PET-OMat-S (machine-learned potential) gives Br6K2LiSc in I4/m, no. 87 an energy of formation of -1.84 eV/atom.
PBEsol predicts that ordered Hf0.5Zr0.5Mn2 in F-43m, no. 216 has an energy of formation of -0.26 eV/atom.
r²SCAN+rVV10 predicts that Cu2PdSn2 in P-6m2, no. 187 has an energy of formation of -0.10 eV/atom.
MACE-MPA-0+D3(BJ) (machine-learned potential) predicts that BrIO2Y2 in P4mm, no. 99 (remark: doubtful: it relaxed to a cell whose proportions differ from the given one's by over 8%) has an energy of formation of -3.12 eV/atom.
r2SCAN predicts that Sr3GeO in Imma has an energy of formation of -1.60 eV/atom.
r2SCAN predicts that AlAs4Ga5N2 in P3m1, no. 156 has an energy of formation of -0.26 eV/atom.
LDA gives InGaBP3 in Imm2 an energy of formation of -0.09 eV/atom.
PET-OMAD-S+D3(BJ) (machine-learned potential) gives Cd3Mg2STe4 in R3m, no. 160 an energy of formation of -0.53 eV/atom.
r2SCAN gives Ir2NbW in Pmmm, no. 47 an energy of formation of -0.43 eV/atom.
WC predicts that ordered Mg0.5Zn0.5Ag in P4/mmm, no. 123 (remark: doubtful: it includes the strain energy of another functional's geometry) has an energy of formation of -0.16 eV/atom.
r2SCAN predicts that La2P in Pnnm, no. 58 has an energy of formation of -1.10 eV/atom.
MS0 gives P2Se5 in Fdd2, no. 43 (remark: doubtful: it includes the strain energy of another functional's geometry) an energy of formation of -0.03 eV/atom.
r2SCAN gives Al5As4InP2 in P3m1, no. 156 an energy of formation of -0.60 eV/atom.
HSE06 predicts that MgTe4V2 in C2/m, no. 12 has an energy of formation of -0.82 eV/atom.
vdW-DF3-opt1 gives IrLiSbSc in F-43m, no. 216 an energy of formation of -0.81 eV/atom.
PET-MAD-S 1.6 (machine-learned potential) predicts that Cd4S4TeZn in I-4m2, no. 119 has an energy of formation of -0.78 eV/atom.